DFT results

[TASK] Mg2Ge [P4/nmm]: electronic DOS in a window of about ±0.2 eV centered on the Fermi energy = 0.164 states/eV per atom
[r²SCAN] TlInAl2Po4 [#124]: ΔH_f = -0.32 eV/atom